Computed values

formula; space group; case; method; remark; result
Pd5PbAs; P4/mmm, #123; -1.6% biaxial strain in the (001) plane; OFR2; doubtful; DOS near E_F (about ±0.2 eV) 0.373 states/eV per atom
Ni3PdInBi; P-6m2, #187; -; HISS+SOC; -; DOS near E_F (about ±0.2 eV) 0.419 states/eV per atom
Mo5Pt4Mn; P4/mmm, #123; -; DFT (r2SCAN); doubtful; DOS near E_F (about ±0.2 eV) 0.819 states/eV per atom
Zr2IrNi3Si4; P-4m2, #115; -0.5% biaxial strain in the (001) plane; rVV10; -; DOS near E_F (about ±0.2 eV) 0.414 states/eV per atom
Ni2C; P42/mnm; -; DFT (r2SCAN); -; DOS near E_F (about ±0.2 eV) 0.350 states/eV per atom
ordered YSe0.8S0.2; I4/mmm, #139; -; DFT (r2SCAN); -; DOS near E_F (about ±0.2 eV) 0.465 states/eV per atom
SrLaZn2Si2; P-3m1, #164; +1.5% biaxial strain in the (0001) plane; SG4; -; "DOS near E_F (about ±0.2 eV) 0.428 states/eV per atom; strain-induced change in total energy 4.451 meV per atom; mean in-plane stress σ_∥ (positive = tensile) 2.190 GPa"
Ba2NiPtRu2Ge4; P-4m2, #115; +2.25% biaxial strain in the (001) plane; optB88-vdW; -; DOS near E_F (about ±0.2 eV) 0.456 states/eV per atom
Pt3Ni3Mg2; Pmmm, #47; -; DFT-PBEsol; -; "DOS near E_F (about ±0.2 eV) 0.960 states/eV per atom; spin polarisation near the Fermi level -20.92 %; G_H 79.41 GPa; VRH Young's modulus 207.3 GPa; largest local magnetic moment (spin contribution) 0.538 Bohr magnetons; Poisson's ratio (Voigt–Reuss–Hill average) 0.306"
Hf3Ga2; P4/mbm; +3% biaxial strain in the (001) plane; DFT (r2SCAN); -; "DOS near E_F (about ±0.2 eV) 0.866 states/eV per atom; mean in-plane stress σ_∥ (positive = tensile) 2.175 GPa"
MgNSe3; R-3; -; TM; -; DOS near E_F (about ±0.2 eV) 0.158 states/eV per atom
TiAlO3; R-3, #148; +0.5% biaxial strain in the (0001) plane; mBEEF; -; "DOS near E_F (about ±0.2 eV) 0.397 states/eV per atom; spin polarisation near the Fermi level 100 %; largest local magnetic moment (spin contribution) 0.919 Bohr magnetons"
Sr2IrPtSi2; P-4m2, #115; +3.6% shear strain between [100] and [001]; hybrid DFT (HSE06); -; DOS near E_F (about ±0.2 eV) 0.254 states/eV per atom
Sr2VPtO6; Fm-3m, #225; -; EV93; doubtful; DOS near E_F (about ±0.2 eV) 0.492 states/eV per atom
ordered HfCuGe0.5Si0.5Sb; P-4m2, #115; -; WC; -; DOS near E_F (about ±0.2 eV) 0.207 states/eV per atom
Sc3RuCoGa4; P-6, #174; -0.8% biaxial strain in the (0001) plane; MS0; -; DOS near E_F (about ±0.2 eV) 0.533 states/eV per atom
ScAuCd; P4/mmm; -; DFT (r2SCAN); -; DOS near E_F (about ±0.2 eV) 0.454 states/eV per atom
Hf2VGe2; P4/mbm, #127; -; DFT (r2SCAN); -; DOS near E_F (about ±0.2 eV) 0.477 states/eV per atom
D022 TaAl3; I4/mmm; -; mBEEF; -; "DOS near E_F (about ±0.2 eV) 0.153 states/eV per atom; mean magnitude of the group velocity on the Fermi surface 3.435 10⁵ m/s"
Fe2Sn; P-3m1, #164; -; WC; -; "DOS near E_F (about ±0.2 eV) 0.693 states/eV per atom; mean magnitude of the group velocity on the Fermi surface 4.386 10⁵ m/s; spin polarisation near the Fermi level -42.84 %; largest local magnetic moment (spin contribution) 2.411 Bohr magnetons"
La2Ni3MnPb4; P-4m2, #115; -; AM05; not the ground state; "DOS near E_F (about ±0.2 eV) 0.720 states/eV per atom; largest local magnetic moment (spin contribution) 3.662 Bohr magnetons"
Ti4Si2CN; P-3m1; -; r2SCAN+D3(BJ)-ATM; -; DOS near E_F (about ±0.2 eV) 0.368 states/eV per atom
CdCuZn2Se4; I-42m, #121; on the lattice of MgCuZn2Se4; AM05; -; DOS near E_F (about ±0.2 eV) 0.566 states/eV per atom
CsTcF6; R-3m; -; DFT (LDA); -; DOS near E_F (about ±0.2 eV) 1.692 states/eV per atom